First-principles data

crystal; case; functional; remark; activation barrier from the separately adsorbed reactants [eV]
CH2* + O* → CH* + OH* step on the (111) surface of Ir; -; optB88-vdW//rev-vdW-DF2; the same calculation in rev-vdW-DF2 missed its lab check; 1.36
surface step RhCl(PF3)2* + H* → Rh(PF3)2* + HCl* on an Rh(111) slab carrying 12.7 preadsorbed H atoms per nm²; in-plane cell area 1.57 nm²; optB88-vdW//rev-vdW-DF2; the same calculation in rev-vdW-DF2 missed its lab check on clean surfaces' barriers; 1.18
reaction Ru(tmm)(CO)3* + O* → Ru(CO)3* + CH2C(CH2)CH2O* on Ru(0001) precovered with 10.1 O per nm²; 1.59 nm² cell, tmm: trimethylenemethane; r2SCAN+rVV10//rev-vdW-DF2; "the same calculation in rev-vdW-DF2 missed its lab check on clean surfaces' barriers; the barrier may be far too high, as the path may not begin at the reactant's lowest pose; the barrier may be too low, as DFT didn't follow the whole path; DFT didn't follow the whole path"; 2.39
Mo(C2H5)I3* + H* → MoI3* + C2H6* step on the (110) surface of Mo; -; rev-vdW-DF2; "this method missed its lab check; further bonds break past the saddle"; 0.86
elementary step TaBr* + H* → Ta* + HBr* on TaSi2(10-12) with Si termination; -; r2SCAN+rVV10//rev-vdW-DF2; "the same calculation in rev-vdW-DF2 missed its lab check; the saddle is mainly another motion than the bond's breaking"; 3.05
Ti(N(CH3)2)(NH2)(ad) + H(ad) → Ti(NH2)(ad) + HN(CH3)2(ad) (TiN(100) slab, N/Ti termination); -; RPBE//rev-vdW-DF2; "the saddle is only one stage's, and another may be higher; DFT didn't follow the whole path"; 1.45
surface step Al(CH3)2Cl* + TiBr4* → Al(CH3)2BrCl* + TiBr3* on the aluminum-terminated (110) face of Al3Ti; -; optB88-vdW//rev-vdW-DF2; "the same calculation in rev-vdW-DF2 missed its lab check; an adsorbate has partly split; the program warned about an electronic state; only an estimate, as no saddle converged"; 0.48
the reaction Ta(N(CH3)2)(NH)* + H* → Ta(NH)* + HN(CH3)2* on N-terminated ε-TaN(10-11); -; r2SCAN+rVV10//rev-vdW-DF2; "the same calculation in rev-vdW-DF2 missed its lab check; the saddle is only one stage's, and another may be higher; DFT didn't follow the whole path"; 2.26
elementary step Al(CH3)2* + Ti(CH3)Cl3* → Al(CH3)2Cl* + Ti(CH3)Cl2* on the Al-terminated (110) surface of γ-TiAl; -; RPBE//rev-vdW-DF2; "may include the slab's own magnetism; only an estimate, as no saddle converged"; 0.45
H2O* + F* → HF* + OH* step on the (0001) surface of Co; -; r2SCAN+rVV10//rev-vdW-DF2; the same calculation in rev-vdW-DF2 missed its lab check; 0.41
reaction Co(acac)3* + H* → Co(acac)2* + Hacac* on Al/Co-terminated CoAl(110); Hacac: acetylacetone (enol), acac: acetylacetonate; rev-vdW-DF2; "this method missed its lab check; a lower minimum lies just before the saddle; DFT didn't follow the whole path"; 1.60
the reaction NH3* + O* → NH2* + OH* on Si-terminated C49-TiSi2(021) (axes a < c < b); -; optB88-vdW//rev-vdW-DF2; the same calculation in rev-vdW-DF2 missed its lab check; 0.36
surface reaction WCl5* + SiH3* ⟶ WCl4* + SiH3Cl* on the Si-terminated tetragonal WSi2(112) slab; -; optB88-vdW//rev-vdW-DF2; "the same calculation in rev-vdW-DF2 missed its lab check; the saddle is mainly another motion than the bond's breaking; a reactant or product has no intact minimum; further bonds break past the saddle"; 0.49
NH_ads + O_ads -> OH_ads + N_ads on NiSi2(111) (Si-terminated); -; rev-vdW-DF2; "this method missed its lab check; a lower minimum lies just before the saddle; the top lies below the separated reactants or products"; -0.11
reaction SiN(CH3)2* + H* → HN(CH3)2* + Si* on Mo/Si-terminated tetragonal MoSi2(110); -; optB88-vdW//rev-vdW-DF2; the same calculation in rev-vdW-DF2 missed its lab check; 1.43
the reaction RuF5* + SiI3* → RuF4* + SiFI3* on Ru/Si-terminated CsCl-type RuSi(110); -; optB88-vdW//rev-vdW-DF2; "the same calculation in rev-vdW-DF2 missed its lab check; only an estimate, as no saddle converged; further bonds break past the saddle"; 0.77
reaction Ni(CH2CHCH2)(Cp)* + H* → Ni(Cp)* + CH3CHCH2* on Ni(111); -; RPBE//rev-vdW-DF2; "the path may rise further; a much lower path may exist; only an estimate, as no saddle converged"; 1.05
surface step AlCl* + H* → Al* + HCl* on the Al/Ir-terminated IrAl(110) surface; -; RPBE//rev-vdW-DF2; the top lies below the separated reactants or products; 2.43
the reaction Nb(CH3)2* + H* → Nb(CH3)* + CH4* on Si-terminated NbSi2(10-12); -; rev-vdW-DF2; "this method missed its lab check; a bond is so stretched that an adsorbate may be little more than its pieces; the surface itself rearranges; the saddle is only one stage's, and another may be higher; the path may not begin at the reactant's pose; DFT didn't follow the whole path"; 0.87
H transfer from HCOOH* to iPr-amd* to form HiPr-amd* and HCOO* on Cu(111); HiPr-amd: N,N'-diisopropylacetamidine, iPr-amd: N,N'-diisopropylacetamidinate; optB88-vdW//rev-vdW-DF2; the same calculation in rev-vdW-DF2 missed its lab check; 0.07
surface step AlH3Br* + TaBr4* → TaHBr4* + AlH2Br* on the aluminum-terminated (110) face of Al3Ta; -; optB88-vdW//rev-vdW-DF2; the same calculation in rev-vdW-DF2 missed its lab check; 0.96